Compound; Space group; System; Theory; Remark; Result
the reaction Al(CH3)2Cl* → Al(CH3)2* + Cl* on Al/Co-terminated CoAl(110) precovered with 3.3 PF3 per nm²; -; 0.91 nm² cell; RPBE//rev-vdW-DF2; "the saddle is mainly another motion than the bond's breaking; the top lies below the separated reactants or products"; E_a,app (from the gas-phase reactant) 0.42 eV
amorphous indium gallium oxide with an atomic In:Ga ratio of 2:1; -; "O atom (neighbours In at 2.02 Å (which has 4 O), In at 2.09 Å (5 O), In at 2.12 Å (4 O); 3.28 Å from the defect) at interstitial H (charge -1; as H on metal; nearest metals In at 1.8 Å, In at 2.0 Å, Ga at 2.7 Å, In at 3.5 Å and In at 3.6 Å)"; LAK ΔSCF on r2SCAN geometries; "not checked against measurements; a learned potential made the glass; usually not the lowest form at this charge; includes a lasting rearrangement of the glass; without the cell's charged background, about 0.2 eV higher per unit of positive charge"; oxygen 1s core-level binding energy minus its mean value in the film without defects 0.53 eV
amorphous SiO2 with 4.1 OH/nm²; -; "band of the antisymmetric C-H stretch of CH3 bonded to N (the higher in wavenumber of 2 such; 2 modes per cell) at the reacting site before the step O-H* + (O)2Hf(C5H5)(NMe2)* → (O)3Hf(C5H5)* + HNMe2 (earlier: HfCp(NMe2)3 binds at O-H and loses NMe2 as HNMe2, then the grafted group loses NMe2 as HNMe2 to another O-H), supercell cross-section 1.5 nm²"; rev-vdW-DF2; "not checked against measurements; one small patch, and a learned potential made the glass"; IR intensity per cell with the field normal to the surface 0.7 km/mol
GeSe in non-crystalline form; -; one Ar atom, deepest energy well in a single cell, centered 2.75 Å from the closest atom of the undisturbed matrix, with a closest contact of 3.24 Å between Ar and Ge; PBE0-D3(BJ) on r2SCAN+rVV10 geometries; "not checked against measurements; a learned potential made the glass"; E_sol (vs. free gas, < 0 if bound) 0.35 eV
AlInP2; P-4m2, #115; Ru_In, Δμ_i = 0 for all elements, relative to the elemental phases; r2SCAN with HSE06 band edges; not checked against measurements; "E_form (E_F at midgap) 1.91 eV; defect charge state q (E_F at midgap) 0.00 e"
ZrF4(-111) in the β phase; -; reaction Zr(NMe2)4* → Zr vacancy + Zr(NMe2)4(g) at a top Zr atom (originally bonded to 6 F), 1.80 nm^2 surface supercell; RPBE//r2SCAN+rVV10; "not checked against measurements; a state may be metastable"; E_des of the etch product -0.47 eV
am-Ga2O3; -; "O atom (bonded to 3 Ga; 3.62 Å from the defect) at an O vacancy with one H 2.4 Å away (charge -1; as H on metal; the missing O was bonded to 4 Ga; the metals nearest to the vacant site are Ga at 1.2 Å, Ga at 1.5 Å, Ga at 3.2 Å, Ga at 3.4 Å and Ga at 3.4 Å)"; r2SCAN meta-GGA; "such values missed their lab check; a learned potential made the glass; metals trap two of the electrons"; "¹⁷O C_Q 4.33 MHz; EFG asymmetry parameter η 0.43"
pristine Mo(110); -; band of the scissor of CH2 bonded to C and three Mo (one mode per cell) at the reacting site after the step ZnEt2 → ZnEt* + Et*, supercell cross-section 1.1 nm²; r2SCAN+rVV10; "such values missed their lab check in r2SCAN+rVV10; the product may have lower forms"; "harmonic vibrational frequency 1313 cm⁻¹; harmonic frequency of the deuterated isotopologue (D replacing H) 992 cm⁻¹"